- amorphous InGaO_x (In/Ga = 2/1), O atom (neighbours Ga at 1.92 Å (which has 5 O), In at 2.06 Å (6 O), In at 2.13 Å (6 O)), defect-free, quenched sample 3, 1 eV broadening, energy scale calibrated to ZnO's measured peak: LAK with a full core hole on r2SCAN geometries (remark: such values missed their lab check; a learned potential made the glass) O K-edge absorption onset at a cross section of 0.25 Mb 531.36 eV, O K-edge XAS centroid (528–548 eV) 539.01 eV, energy of the 1st of 3 peaks in the oxygen K-edge X-ray absorption spectrum 534.5 eV, O K-edge NEXAFS peak energy (2nd peak out of 3) 539.9 eV, hν at O K-edge XAS peak 3 of 3 544.3 eV
- amorphous indium gallium zinc oxide with an atomic ratio of In:Ga:Zn = 2:1:3, O atom (neighbours Ga at 1.81 Å (which has 4 O), Zn at 2.05 Å (4 O), In at 2.16 Å (6 O)), defect-free, quenched sample 5, 1 eV broadening, energy scale calibrated to ZnO's measured peak: r2SCAN with a full core hole (remark: such values missed their lab check; a learned potential made the glass) O K-edge absorption onset at a cross section of 0.25 Mb 531.72 eV, O K-edge XAS centroid (528–548 eV) 538.38 eV, energy of the 1st of 2 peaks in the oxygen K-edge X-ray absorption spectrum 534.1 eV, O K-edge NEXAFS peak energy (2nd peak out of 2) 535.8 eV
- amorphous indium gallium zinc oxide with an atomic ratio of In:Ga:Zn = 10:1:1, O atom (neighbours In at 2.11 Å (which has 5 O), In at 2.20 Å (5 O), In at 2.21 Å (5 O), In at 2.30 Å (4 O); 2.7 Å from the defect) at an O vacancy (charge 0; the missing O was bonded to 4 In; nearest metals In at 1.5 Å, In at 1.9 Å, In at 2.4 Å, In at 2.6 Å and In at 3.7 Å), 1 eV broadening, energy scale calibrated to ZnO's measured peak: r2SCAN with a full core hole (remark: such values missed their lab check; a learned potential made the glass; includes a lasting rearrangement of the glass) O K-edge absorption onset at a cross section of 0.25 Mb 531.38 eV, O K-edge XAS centroid (528–548 eV) 538.08 eV, energy of the 1st of 2 peaks in the oxygen K-edge X-ray absorption spectrum 533.1 eV, O K-edge NEXAFS peak energy (2nd peak out of 2) 536.5 eV
- underdense amorphous InGaZnO₄ of density 5.53 g/cm³, O atom (neighbours Zn at 1.95 Å (which has 4 O), Zn at 1.96 Å (5 O), In at 2.21 Å (6 O), In at 2.28 Å (6 O)), defect-free, quenched sample 8, 1 eV broadening, energy scale calibrated to ZnO's measured peak: LAK with a full core hole on r2SCAN geometries (remark: such values missed their lab check; a learned potential made the glass) O K-edge absorption onset at a cross section of 0.25 Mb 531.89 eV, O K-edge XAS centroid (528–548 eV) 538.47 eV, energy of the 1st of 2 peaks in the oxygen K-edge X-ray absorption spectrum 534.0 eV, O K-edge NEXAFS peak energy (2nd peak out of 2) 538.7 eV
- amorphous GaZnO_x (Ga/Zn = 1/1), O atom (neighbours Ga at 1.84 Å (which has 4 O), Ga at 1.86 Å (4 O), Zn at 2.02 Å (4 O)), defect-free, quenched sample 2, 1 eV broadening, energy scale calibrated to ZnO's measured peak: r2SCAN with a full core hole (remark: such values missed their lab check; a learned potential made the glass) O K-edge absorption onset at a cross section of 0.25 Mb 532.68 eV, O K-edge XAS centroid (528–548 eV) 538.52 eV, energy of the 1st of 3 peaks in the oxygen K-edge X-ray absorption spectrum 534.9 eV, O K-edge NEXAFS peak energy (2nd peak out of 3) 536.6 eV, hν at O K-edge XAS peak 3 of 3 546.0 eV
- amorphous indium gallium zinc oxide with an atomic ratio of In:Ga:Zn = 3:1:1, O atom (neighbours Ga at 1.90 Å (which has 5 O), In at 2.01 Å (4 O), In at 2.03 Å (5 O); 2.67 Å from the defect) at an O vacancy (charge 0; the missing O was bonded to 4 In; nearest metals In at 1.9 Å, In at 2.3 Å, In at 2.6 Å, In at 2.6 Å and In at 2.8 Å), 1 eV broadening, energy scale calibrated to ZnO's measured peak: r2SCAN with a full core hole (remark: such values missed their lab check; a learned potential made the glass; it may ionize in a larger cell) O K-edge absorption onset at a cross section of 0.25 Mb 531.32 eV, O K-edge XAS centroid (528–548 eV) 538.88 eV, energy of the 1st of 5 peaks in the oxygen K-edge X-ray absorption spectrum 532.3 eV, O K-edge NEXAFS peak energy (2nd peak out of 5) 533.9 eV, hν at O K-edge XAS peak 3 of 5 536.3 eV, photon energy of the 4th of 5 absorption maxima at the oxygen K edge 539.8 eV
- amorphous In-Zn oxide (In:Zn = 2:1), O atom (of those within 4 Å) whose 1s level changes most at an O vacancy (charge +2): LAK with a full core hole on r2SCAN geometries (remark: such values missed their lab check; a learned potential made the glass; some sites aren't minima in HSE06; some sites include a lasting rearrangement of the glass) O K-edge XAS onset energy averaged over 35 sites (at a cross section of 0.25 Mb, broadened by 1 eV, aligned to the experimental ZnO peak) 531.17 eV, photon energy at which the O K-edge absorption cross-section rises to 0.25 Mb (lowest of 35 sites, 1 eV broadening, calibrated on the experimental ZnO peak) 530.43 eV, photon energy at which the O K-edge absorption cross-section rises to 0.25 Mb (highest of 35 sites, 1 eV broadening, calibrated on the experimental ZnO peak) 531.85 eV, 1σ scatter of the O K-edge XAS onset over 35 sites 0.29 eV, O K-edge XANES onset at 0.25 Mb (mean of the 4 sites with 2 In and 1 Zn nearest neighbours, broadened by 1 eV, energy scale aligned to the measured ZnO peak) 531.08 eV, O K-edge XANES onset at 0.25 Mb (mean of the 3 sites with 2 In and 2 Zn nearest neighbours, broadened by 1 eV, energy scale aligned to the measured ZnO peak) 531.22 eV
- amorphous In-Ga-Zn oxide (In:Ga:Zn = 4:2:3), O atom (neighbours Zn at 1.96 Å (which has 4 O), In at 2.02 Å (5 O), In at 2.08 Å (5 O)), defect-free, quenched sample 5, 1 eV broadening, energy scale calibrated to ZnO's measured peak: r2SCAN with half a core hole (remark: such values missed their lab check; a learned potential made the glass) O K-edge absorption onset at a cross section of 0.25 Mb 530.68 eV, O K-edge XAS centroid (528–548 eV) 538.63 eV, energy of the 1st of 3 peaks in the oxygen K-edge X-ray absorption spectrum 532.8 eV, O K-edge NEXAFS peak energy (2nd peak out of 3) 537.3 eV, hν at O K-edge XAS peak 3 of 3 540.2 eV